Within r2SCAN meta-GGA, Ni<sub>7</sub>Ir (Fm-3m) is found to have an epitaxial strain on silicon (111) at the optimal symmetry-conserving lattice match of 11.4 %, a MCIA on the silicon (111) substrate for mismatch up to 2% of 90 Å², a misfit strain ε on Si(111) (optimal simple match with symmetry preserved) of 23.2 % and a lattice mismatch strain with Si(111) at the best simple match of 15.9 %.
Within r²SCAN+rVV10 with HSE06 band edges, monolayer PtSeS stacked on monolayer PtTeSe (remark: this method failed a lab check: barrier for holes) is found to have a valence band offset of PtTeSe with respect to PtSeS of 0.978 eV.
R-3 ZnPdF<sub>6</sub>(01-12) on Pnnm FeSe<sub>2</sub>(010) was studied in r²SCAN+rVV10, where its W<sub>sep</sub> equals 0.959 J/m2, its shortest film–substrate distance equals 1.86 Å and its interfacial dipole shift equals 2.96 eV.
Mg2VN3 (Cmc21) was studied in r2SCAN meta-GGA, where its W<sub>adh</sub> with Ag(001) (DFT, r²SCAN) equals 0.69 J/m2, its r²SCAN-calculated excess energy per unit area of the interface with Ag(001) equals 1.68 J/m2 and its W<sub>ad</sub>/W<sub>coh</sub> with Ag(001) (r2SCAN) equals 0.35.
Mn<sub>4</sub>FeCo<sub>3</sub> (Immm) was studied in r2SCAN meta-GGA, where its formation enthalpy equals -0.2 eV atom⁻¹.
Within r2SCAN meta-GGA, wurtzite InSb (P63mc) is found to have a W<sub>adh</sub> with Zn(0001) (DFT, r²SCAN) of 0.47 J/m2, a r²SCAN-calculated excess energy per unit area of the interface with Zn(0001) of 0.30 J/m2 and a W<sub>ad</sub>/W<sub>coh</sub> with Zn(0001) (r2SCAN) of 0.60.
R-3m Bi(01-12) on R-3m Ca<sub>2</sub>PI(10-14) was studied in r²SCAN+rVV10, where its shortest film–substrate distance equals 2.80 Å and its interfacial dipole shift equals 0.727 eV.
Within r²SCAN+rVV10 with HSE06 band edges, a film of I4/mmm Sr<sub>4</sub>As<sub>2</sub>O(001) on Pm-3m BaZrO<sub>3</sub>(100) is found to have a valence band offset of Sr<sub>4</sub>As<sub>2</sub>O with respect to BaZrO<sub>3</sub> of 3.52 eV and a conduction band offset of Sr<sub>4</sub>As<sub>2</sub>O with respect to BaZrO<sub>3</sub> of 0.584 eV.
Within r²SCAN with hybrid band edges, amorphous Nb1O1.52N0.65 on 4H-SiC (remark: a learned potential made the glass) is found to have a hole injection barrier of 1.04 eV.
Im-3m Cr(110) on R-3 ZnTiO3(10-14) was studied in r²SCAN+rVV10, where its shortest film–substrate distance equals 1.96 Å and its interfacial dipole shift equals 0.395 eV.
Ta<sub>3</sub>In (P4/mmm) was studied in r²SCAN+rVV10, where its formation enthalpy equals 0.0 eV atom⁻¹.
Within r²SCAN+rVV10, monolayer Mo<sub>0.75</sub>W<sub>0.25</sub>Te<sub>2</sub> stacked on monolayer WSTe is found to have a binding energy E<sub>b</sub> of 17.6 meV/Å², an interlayer spacing of 3.96 Å and a dipole-induced potential step at the interface of 0.0658 eV.